- TiSi₄O₁₀ (space group I4̄): HSE theoretical energy gap 6.4 eV
- NiTi(PO4)2 (space group C2/m), element: O, u: Ti 4: r²SCAN+U with 4 eV on Ti O vacancy formation energy E_vac at the surface 3.33 eV
- Zn2ReAs3O13 (space group P-3): r²SCAN+rVV10 bulk modulus B_0 101 GPa
- AgScS₂ (space group I4̄2d): HSE theoretical E_g^dir 3.19 eV, theoretical E_g^SOC 2.77 eV
- Be₃Nb₂N₄ (space group P6₃/mmc), (0001) surface plane: r²SCAN ionization potential 3.4 eV
- BaRhAl₄ (space group Pmma), (001) surface plane: r²SCAN surface formation energy 0.7 J m-2
- Ti₄Au₂SiC₂ (space group P6₃/mmc): GGA-PBEsol E_form -0.7 eV per atom
- MgScAlSe₄ (space group Imma): r²SCAN bulk modulus B_0 69 GPa
- SrTi₄Zn (space group P3̄m1): r²SCAN+rVV10 (remark: the magnetic order is undecided) maximum atomic magnetic moment μ_max 0.11 μB, magnetisation μ_0M 0.02 T, abs((N_↑ − N_↓)/(N_↑ + N_↓)) at E_F 7 %
- Zr₆CuAu₂ (space group Fmmm): GGA-PBEsol theoretical density 9.28 g/cm^3, energy relative to competing phases 46 meV per atom, density of states at the Fermi energy 0.58 per eV per atom
- SnGeO2F4 (space group P-1): HSE volume per atom 12 Å^3/atom
- Ba8RuTa15O48 (space group P312): PBE0 theoretical energy gap 4.0 eV
- Cu₃Ta₇O₁₉ (space group P6₃/m): HSE theoretical E_g^dir 2.69 eV, theoretical E_g^SOC 2.49 eV, theoretical density 8.62 g/cm^3, energy relative to competing phases 15 meV per atom
- Hf₃TaWSi₃N (space group P6̄c2), (0001) surface plane: r²SCAN surface formation energy 2.5 J m-2
- BiScSe (space group P4/nmm): r²SCAN+rVV10 bulk modulus B_0 55 GPa
- MoNi₁₄Si (space group Pmmm): r²SCAN volume per atom 11 Å^3/atom